orthorhombic ordered Sn0.25Si0.75O2 (Immm) by DFT-PBEsol (remark: without LO-TO splitting) -> highest zone-center phonon frequency 911 cm⁻¹
gamma-magnesium hydride (Pbcn), (001) plane strained biaxially by +2%, remaining dimensions unchanged by DFT-PBE (remark: without LO-TO splitting) -> highest zone-center phonon frequency 1402 cm⁻¹
trigonal GaAlBAs3 (P3m1) by PET-MAD-S 1.6 (machine-learned potential) (remark: without LO-TO splitting) -> highest zone-center phonon frequency 621 cm⁻¹
orthorhombic W2MoSi6 (C222), (001) plane strained biaxially by +3%, remaining dimensions unchanged by PET-OMAD-S (machine-learned potential) (remark: without LO-TO splitting) -> highest zone-center phonon frequency 389 cm⁻¹
AlB2-type ZrB2 (P6/mmm) by PET-OMat-S (machine-learned potential) (remark: without LO-TO splitting) -> highest zone-center phonon frequency 748 cm⁻¹
cubic AgCu2Al (Fm-3m) by PET-OMat-S (machine-learned potential) (remark: without LO-TO splitting) -> highest zone-center phonon frequency 232 cm⁻¹
trigonal Al4TeSeS2 (P3m1), (0001) biaxial strain, ε = +1.5% by PBE+D3(BJ) (remark: without LO-TO splitting) -> highest zone-center phonon frequency 460 cm⁻¹
orthorhombic ordered Sc0.75Al0.25N (Pmmm), (100) biaxial strain, ε = +1.5% by AM05 (remark: without LO-TO splitting) -> highest zone-center phonon frequency 669 cm⁻¹
tetragonal Pb4As2O (I4/mmm) by DFT-PBEsol (remark: without LO-TO splitting) -> highest zone-center phonon frequency 190 cm⁻¹
hexagonal actinium nitride (AcN) (P6_3mc), (0001) biaxial strain, ε = -0.75% by PET-OMat-S (machine-learned potential) (remark: without LO-TO splitting) -> highest zone-center phonon frequency 409 cm⁻¹
hexagonal HfVN2 (P-6m2) by DFT-PBEsol (remark: without LO-TO splitting) -> highest zone-center phonon frequency 674 cm⁻¹
monoclinic PtNiSi (Pm) by MACE-MPA-0 (machine-learned potential) (remark: without LO-TO splitting) -> highest zone-center phonon frequency 411 cm⁻¹